When Nb₃CrC₄ [Pm3̄m, cubic] is calculated with r2SCAN+SOC, the N(E) within ~0.4 eV of EF is 0.311 states/eV per atom, the largest atomic spin magnetic moment is 2.521 Bohr magnetons and the max. abs. orbital moment on a single atom is 0.013 Bohr magnetons.